HfAlKSiN4 [P2_1/m, No. 11] by r2SCAN+rVV10 => shear modulus 105 GPa, Young's modulus 258 GPa